{"compound": "CdSbAs", "space_group": "I212121", "system": "temperature: 600, bands: hse06", "method": "Boltzmann transport with scattering in proportion to the density of states (r2SCAN's bands fitted to HSE06's, with spin-orbit coupling)", "thermopower of the undoped material at 600 K with DOS-proportional scattering [uV/K]": -240}
{"compound": "AgGe2SbTe4", "space_group": "R-3m", "system": "temperature: 600, bands: hse06", "method": "Boltzmann transport with scattering in proportion to the density of states (r2SCAN's bands fitted to HSE06's, with spin-orbit coupling)", "thermopower of the undoped material at 600 K with DOS-proportional scattering [uV/K]": -78}